First-principles data

Compound	Symmetry	System	Theory	Remark	Result
a-InGaZnO<sub>4</sub> (cooling rate 3 K/ps)	-	O atom (bonded to 1 In, 1 Ga and 1 Zn; 1.74 Å from the defect) at interstitial H (charge -1; as a hydroxyl; nearest metals Ga at 2.4 Å, Zn at 2.5 Å, Zn at 2.6 Å, In at 2.7 Å and In at 2.8 Å)	LAK on r²SCAN geometries	such values missed their lab check; a learned potential made the glass; metals trap two of the electrons, and in HSE06 such forms are almost never as stable as charge +1; includes a lasting rearrangement of the glass; the sign means little, as η is near 1	¹⁷O QCC (C_Q) -3.76 MHz
orthorhombic nickel silicide (Ni<sub>2</sub>Si)	Pnma	Pt substitutional on Ni, Ni 4c site with nearest-neighbor Si at 2.32 Å	PBEsol + defect scattering theory	not checked against measurements	orientationally averaged specific residual resistivity (dilute limit) 4.42 μΩ cm per at.%
Ag	Fm-3m	free-standing 0.57 nm diameter [100] nanowire, 6 atoms per repeat	RPBE on rescaled r²SCAN geometries	-	density of states at the Fermi level 0.270 states/(eV atom)
one Sn atom on free-standing monolayer 1H-MoS2 with one Mo vacancy	-	-	RPBE on r²SCAN+rVV10 geometries	not checked against measurements; leaving the opening costs more	permeation barrier across the sheet, referenced to the lowest-energy site 1.62 eV
non-crystalline In–Ga–Zn oxide with [In]:[Ga]:[Zn] = 1:1:2	-	O atom (neighbours Ga at 1.81 Å (which has 4 O), Zn at 1.93 Å (5 O), Zn at 2.00 Å (4 O)), defect-free quenched configuration #3, spectral broadening 1 eV, measured ZnO peak used as the energy calibration standard	r²SCAN with a full core hole	not checked against measurements; a learned potential made the glass	O K-edge σ<sub>abs</sub> at peak 1 of 2 1.18 Mb; oxygen K-edge photoabsorption cross section at peak 2 of 2 0.62 Mb
non-crystalline In–Ga–Zn oxide with [In]:[Ga]:[Zn] = 1:3:2	-	Zn atom (bonded to 4 O; 3.89 Å from the defect) at an O vacancy (charge 0; the missing O was bonded to 2 Ga and 1 Zn; nearest metals Ga at 1.6 Å, Ga at 1.7 Å, Zn at 1.8 Å, Ga at 3.7 Å and Zn at 3.9 Å)	LAK on r²SCAN geometries	such values missed their lab check; a learned potential made the glass	electric quadrupole interaction constant C_Q(⁶⁷Zn) -13.4 MHz
gaseous AlH(SMe)	-	name: hydrido(methanethiolato)aluminium	ωB97M-V//ωB97X-D3(BJ)	-	ΔE<sub>relax</sub> (cation, neutral geometry → cation geometry) -0.82 eV; ΔE for anion relaxation from the neutral equilibrium structure -0.40 eV
zinc-blende AlAs	-	Si substitutional on As	r2SCAN meta-GGA	-	r<sub>min</sub>(Si–Al), charge state q = 0 2.51 Å; magnitude of the Si displacement from its lattice site for defect charge 0 0.03 Å